* AgCo₂Cu₂ (space group R3m), Ni dopant on a Cu site (NiCu) (next to 6 Co and 6 Cu), 1-in-14 replacement: PBEsol density of states within about 0.4 eV of the Fermi level 0.937 states/eV per atom, spin polarisation near the Fermi level -66.29 %, net spin moment of the cell 23.19 μB, largest spin moment on one atom 1.697 μB
* Ag₃In (space group C2/m), Ge dopant on an In site (GeIn), 1-in-8 replacement: r²SCAN+SOC density of states within about 0.4 eV of the Fermi level 0.299 states/eV per atom
* C₂GeSTi₄ (space group Amm2): PBEsol density of states within about 0.4 eV of the Fermi level 0.355 states/eV per atom
* FeGa₅Ir₆ (space group C2/m), Pd dopant on an Ir site (PdIr) (next to 1 Fe and 7 Ga), 1-in-12 replacement: r²SCAN+rVV10 density of states within about 0.4 eV of the Fermi level 0.337 states/eV per atom, spin polarisation near the Fermi level -17.20 %, net spin moment of the cell 8.403 μB, largest spin moment on one atom 3.405 μB